crystal & space group & case & theory & remark & work function φ [eV] \\
\hline
HfZrGa2 & I41md & (110) surface, 6.8 Å film & HISS & - & 4.58 \\
RuHf2Si2 (100) & P4/mbm & t_film = 12.5 Å & PBEsol & - & 4.19 \\
NiSi & - & (001) film, about 8 Å thick & HSE06 & - & 4.34 \\
InPt3Rh & - & thin film exposing the (001) face, film thickness ca. 8 Å, Miller indices {110} in the underlying tetragonal lattice, Ga substitution at the outermost In positions & HSE06 & doubtful: this k-mesh is coarse for a metal & 5.21 \\
Al2IrLa (11-20) & R3m & t_film = 6.5 Å & vdW-DF3-opt2 & - & 3.93 \\
ZnRh3Cr2 (101) & P4/mmm & t_film = 8.5 Å & HSE12s & doubtful & 3.87 \\
SnAuPd (110) & I4mm & t_film = 10.0 Å & PBEsol & - & 4.67 \\
Cu4Pt2La3 & - & thin film exposing the (001) face, ~8 Å thick ({10-11} of the parent hexagonal lattice), outermost Cu replaced by Au & PBEsol & - & 3.47 \\
PtV3N (100) & C2/m & t_film = 8.8 Å & r2SCAN+SOC & - & 4.87 \\
VHf4C5 & - & thin film exposing the (001) face, slab thickness ca. 11 Å, Miller indices {100} referred to the underlying cubic lattice & r2SCAN & - & 3.90 \\
SnHgCa (10-10) & P63mc & t_film = 16.6 Å & HSE06 & doubtful & 4.11 \\
Pd6Ca2Sb (001) & C2/m & t_film = 12.1 Å & LDA & - & 4.83 \\
MnNbAs (10-10) & P-62m & t_film = 5.6 Å & HSE06 & not the ground state & 3.92 \\
Zn2Ag2La & - & thin film exposing the (100) face, thickness ≈ 8 Å, indices referred to the ordered cell & HISS & - & 3.50 \\
La2O & P4/mmm & (110) surface, 5.1 Å film & r2SCAN+SOC & - & 2.33 \\
Au2NiLa (110) & Cmcm & t_film = 11.5 Å & rev-vdW-DF2 & - & 4.61 \\
Al2Cu4Sr3 (110) & C2/m & t_film = 12.0 Å & HSE06 & - & 2.79 \\
Bi2Sn2Cu3Au (11-20) & P3m1 & t_film = 6.4 Å & PBEsol & - & 4.35 \\
V2AuS4 & Imm2 & (100) surface, 4.7 Å film & r2SCAN+rVV10 & - & 4.99 \\
AlRuCrHf (110) & F-43m & t_film = 11.0 Å & mBEEF & - & 4.45 \\
CoNb (010) & Pnma & t_film = 5.9 Å & mBEEF & - & 4.49 \\
Hf2Ga5 & P4/mbm & (100) surface, 4.7 Å film & PBEsol & - & 3.91 \\
Mg2LaAs2 & P-3m1 & (10-11) surface, 10.0 Å film & r2SCAN & - & 4.40 \\
AuNb3 (110) & P4/mmm & t_film = 11.9 Å & HSE06 & - & 4.42 \\
Al2Cu4Ag & - & thin film exposing the (100) face, thickness ≈ 8 Å, indices referred to the ordered cell & r2SCAN & - & 4.10 \\
CuPd2Sc & - & thin film exposing the (100) face, film thickness ca. 10 Å, Miller indices {110} in the underlying tetragonal lattice, Au substitution at the outermost Cu positions & r2SCAN & - & 3.99 \\
PtRhFeMg (110) & F-43m & t_film = 6.4 Å & PBEsol & - & 4.55 \\
SnNi3 (001) & Pmmn & t_film = 9.0 Å & r2SCAN & - & 4.71 \\
Al3Cu2NiHf2Sc (010) & Amm2 & t_film = 16.7 Å & HSE06 & - & 3.49 \\
IrNi3Se8 & - & neutral Ir-on-Ni antisite in a sheet, 36-atom cell & r2SCAN & - & 5.50 \\
Ta3AsP2 & P-6m2 & (11-20) surface, 5.0 Å film & PBEsol & - & 4.50 \\
CsCo2P2 & I4/mmm & (100) surface, 3.6 Å film & r2SCAN & - & 4.03 \\